ωB97M-V/SMD//B3LYP-D4 gives the aqueous oxidation of the Si-Ge bond of SiH2(GeH3)-GeH3 (a cluster model of SiGe) by H2O2 with NH3 (3 further explicit waters, etchant at 1 mol/L, its parts already together, multistep oxidation) (remark: this method missed its lab check; ωB97M-V's barriers for Ge and SiGe are far above those from measured etch rates) a ΔG‡ at 25 °C (maximum rise in G from the reactants or any prior minimum) of 90.7 kJ/mol and a log10 of the per-bond transition state theory rate in s⁻¹ at 25 °C with 1 M preformed etchant complex of -3.1.

r²SCAN+rVV10 predicts that the reaction O-Mo(NMe2)3* + H2O → O-Mo(NMe2)2(OH)* + HNMe2 (co-reactant's ligand exchange; following O-H* + Mo(NMe2)4 → O-Mo(NMe2)3* + HNMe2; the grafted Mo is bonded to one O of the surface) on hydroxylated (101) surface of α-cristobalite SiO₂, 4.9 OH nm⁻², all single silanols (slab model with a 1.63 nm² lateral cell) (remark: not checked against measurements; a structure isn't fully relaxed) has an energy of reaction from isolated reactants to isolated products, at the best site identified of -0.33 eV, a reaction energy to the adsorbed product state, referenced to the separated reactants, before desorption of -0.83 eV and a desorption energy E_des (gaseous product) of 0.92 eV.

scalar-relativistic ωB97M-V predicts that an isolated neutral Cr–Ir atom pair (vs. Ecm, classical scattering on the repulsive part of V(r), lowest state found) (remark: not checked against measurements) has a σm at 100 eV of 3.99 Å², a σm at 300 eV of 2.65 Å², a σm at 1000 eV of 1.55 Å² and a σm at 3000 eV of 0.852 Å².

r²SCAN+rVV10 gives a perovskite (SrHfO₃)_8 cell with Sc occupying 1 and Ta occupying 1 of the Hf positions (most stable configuration found, cell and ions fully relaxed, P1̄ symmetry) (remark: not checked against measurements) an average bond length at the Sc sites of 2.096 Å, a smallest nearest-neighbor distance around Sc of 2.074 Å, an effective coordination number of Sc of 5.9, a largest deviation of Sc from its ideal lattice site of 0.00 Å and a largest deviation of O from its ideal lattice site of 0.45 Å.